Computed values

At the harmonic transition-state theory on r2SCAN+rVV10//rev-vdW-DF2 level, on Ru(10-15), the step Ru(cyclo-C(CH₂CH₃)CCHCHCH)(a) → Ru(a) + cyclo-C(CH₂CH₃)CCHCHCH(a) (remark: the same calculation in rev-vdW-DF2 missed its lab check on barriers; no saddle, and the path may rise further) shows a log10 of the forward rate constant in s⁻¹ at 200 °C of 3.9, a log10 of the forward rate constant in s⁻¹ at 300 °C of 5.5, a log10 of the forward rate constant in s⁻¹ at 400 °C of 6.6 and a base-10 logarithm of the per-site reverse rate constant in s⁻¹ at 300 °C and unit coverages of 4.8. According to harmonic transition-state theory on r2SCAN+rVV10//rev-vdW-DF2, the surface reaction Ir(CH₂CHCH₂)* + O* ⟶ Ir(CH₂CCH₂)* + OH* on the Ir(111) slab (remark: the same calculation in rev-vdW-DF2 missed its lab check on barriers) has a log10 of the forward rate coefficient in s⁻¹ per surface site at 200 °C, for unit coverages of the reactants of -5.6, a log10 of the forward rate coefficient in s⁻¹ per surface site at 300 °C, for unit coverages of the reactants of -2.5, a log10 of the forward rate coefficient in s⁻¹ per surface site at 400 °C, for unit coverages of the reactants of -0.3 and a base-10 logarithm of the per-site reverse rate constant in s⁻¹ at 300 °C and unit coverages of 3.2. According to harmonic transition-state theory on rev-vdW-DF2, the reaction CH3CH2C(O)CCHC* + O* → CH3CHC(O)CCHC* + OH* on Mo(110) (remark: this method missed its lab check on barriers) has a log10 of the forward rate coefficient in s⁻¹ per surface site at 200 °C, for unit coverages of the reactants of -0.4, a log10 of the forward rate coefficient in s⁻¹ per surface site at 300 °C, for unit coverages of the reactants of 1.9, a log10 of the forward rate coefficient in s⁻¹ per surface site at 400 °C, for unit coverages of the reactants of 3.5 and a base-10 logarithm of the per-site reverse rate constant in s⁻¹ at 300 °C and unit coverages of 10.2. At the harmonic transition-state theory on r2SCAN+rVV10//rev-vdW-DF2 level, the reaction Zn(Me-amd)* → Zn* + Me-amd* on Rh(111) (Me-amd: N,N'-dimethylacetamidinate) (remark: the same calculation in rev-vdW-DF2 missed its lab check on barriers; the slab's lower magnetic state isn't used) shows a log10 of the forward rate constant in s⁻¹ at 200 °C of 11.9, a log10 of the forward rate constant in s⁻¹ at 300 °C of 12.0, a log10 of the forward rate constant in s⁻¹ at 400 °C of 12.1 and a base-10 logarithm of the per-site reverse rate constant in s⁻¹ at 300 °C and unit coverages of 9.9. At the harmonic transition-state theory on RPBE//rev-vdW-DF2 level, the reaction Mo(CH3NCH2)(N(CH3)2)3* → Mo(N(CH3)2)3* + CH3NCH2* on Si-terminated tetragonal MoSi2(112) (remark: the saddle has no imaginary mode on a rigid slab; the surface itself rearranges) shows a log10 of the forward rate constant in s⁻¹ at 200 °C of 4.1, a log10 of the forward rate constant in s⁻¹ at 300 °C of 5.5, a log10 of the forward rate constant in s⁻¹ at 400 °C of 6.5 and a base-10 logarithm of the per-site reverse rate constant in s⁻¹ at 300 °C and unit coverages of -11.9.